Simulation summary

[PBEsol] LuCu2 (space group Imma): unit cell dimension a = 4.1819 angstrom, lattice constant b = 6.5138 angstrom, unit cell dimension c = 7.1482 angstrom
[LDA] perovskite SrTiO3 with 6 Ca for Sr and 6 Hf for Ti in 8 formula units, one quasi-random cell, stress-free, space group P1, pseudocubic axes a ≤ b ≤ c (remark: not checked against measurements): unit-cell dimension a = 3.913 angstrom, lattice constant b = 3.921 angstrom, cell length c = 3.944 angstrom, volume per formula unit = 60.48 Å3
[PBEsol] rutile TiO2 with 1 La for Ti and 1 V for Ti in 16 formula units, lowest arrangement found, stress-free, space group P1, the ideal rutile cell's axes a ≤ b (remark: not checked against measurements; the rutile cell is partly reconstructed; the rutile cell can't hold a distortion that may lower it): unit-cell dimension a = 4.641 angstrom, lattice constant b = 4.646 angstrom, cell length c = 2.996 angstrom, volume per formula unit = 32.28 Å3, maximum lattice angle deviation from 90° = 1.5 deg
[PBEsol] layered hexagonal phase of AlN containing lithium at 2.08% and hafnium at 4.17% of the cation sites, constrained to stay flat, fully relaxed, single Al₄₅Hf₂LiN₄₈ SQS (remark: not checked against measurements): a-axis length = 3.323 angstrom, c-axis length = 4.174 angstrom
[r2SCAN+rVV10] Na/Ga co-doped rocksalt ZnO with 8.33% Na and 8.33% Ga on the cation sites, fully relaxed, single Zn₄₀Na₄Ga₄O₄₈ SQS (remark: not checked against measurements): a-axis length = 4.265 angstrom
[PBEsol] zb-ZnO:Na,Al with Na on 25% and Al on 25% of cation sites, fully relaxed, single Zn₂₄Na₁₂Al₁₂O₄₈ SQS (remark: not checked against measurements): a-axis length = 4.589 angstrom
[RPBE] rhenium (Re) (space group P6₃/mmc, No. 194) (remark: in r2SCAN the structure is unstable, or nearly so, even before it's strained): unit cell dimension a = 2.783 angstrom, unit cell dimension c = 4.499 angstrom
[r2SCAN+rVV10] perovskite SrZrO3 with 1 Sc for Zr and 1 Ta for Zr in 8 formula units, lowest arrangement found, stress-free, space group P-1, pseudocubic axes a ≤ b ≤ c (remark: not checked against measurements): unit-cell dimension a = 4.079 angstrom, lattice constant b = 4.082 angstrom, cell length c = 4.084 angstrom, volume per formula unit = 67.99 Å3, ⟨B–X–B⟩ angle (B = octahedral cation, X = bridging anion) = 156.9 deg, maximum lattice angle deviation from 90° = 0.3 deg
[r2SCAN+rVV10] Li/Ti co-doped rocksalt GaN with 8.33% Li and 16.7% Ti on the cation sites, fully relaxed, single Ga₃₆Ti₈Li₄N₄₈ SQS (remark: not checked against measurements): a-axis length = 4.222 angstrom
[r²SCAN] alpha-tungsten monoboride (space group I4₁/amd, No. 141): unit cell dimension a = 3.1287 angstrom, unit cell dimension c = 16.8977 angstrom [observed: a = 3.11, c = 16.92 Å (tetragonal)]
[PBEsol] polar orthorhombic (Pca21) ZrO2 with La on 12.5% of the cation sites and Mo on 6.25% of the cation sites, stress-free, one quasi-random Zr26La4Mo2O64 cell (remark: not checked against measurements): a-axis length = 5.335 angstrom, b = 5.132 angstrom, c-axis length = 5.145 angstrom
[LDA] layered hexagonal phase of GaN containing calcium at 8.33% and hafnium at 8.33% of the cation sites, constrained to stay flat, in-plane cell vectors of the wurtzite phase's (0001) plane scaled by +2% biaxial strain, one special quasi-random Ga₄₀Ca₄Hf₄N₄₈ cell (remark: not checked against measurements): a-axis length = 3.300 angstrom, c-axis length = 4.771 angstrom
[LDA] perovskite BaZrO₃:Zn (1 Zn_Ba per 8 f.u.), stress-free, space group P1, pseudocubic axes a ≤ b ≤ c (remark: not checked against measurements): unit-cell dimension a = 4.116 angstrom, lattice constant b = 4.140 angstrom, cell length c = 4.148 angstrom, volume per formula unit = 70.67 Å3, ⟨B–X–B⟩ angle (B = octahedral cation, X = bridging anion) = 164.9 deg, maximum lattice angle deviation from 90° = 0.7 deg
[r²SCAN] ZrO₂:(Al,Cl) in the polar Pca2₁ phase, 3.12% cation-site Al and 1.56% anion-site Cl, fully relaxed, single Zr₃₁AlO₆₃Cl SQS (remark: not checked against measurements): a-axis length = 5.314 angstrom, b = 5.074 angstrom, c-axis length = 5.105 angstrom
[r²SCAN] zb-AlN:Zn,Ge with Zn on 8.33% and Ge on 8.33% of cation sites, fully relaxed, single Al₄₀Zn₄Ge₄N₄₈ SQS (remark: not checked against measurements): a-axis length = 4.392 angstrom
[PBEsol] Hf₀.₅Zr₀.₅O₂:(Mg,W) in the polar Pca2₁ phase, on 6.25% and 6.25% of cation sites respectively, fully relaxed, single Hf₁₄Zr₁₄Mg₂W₂O₆₄ SQS (remark: not checked against measurements): a-axis length = 5.234 angstrom, b = 5.013 angstrom, c-axis length = 5.045 angstrom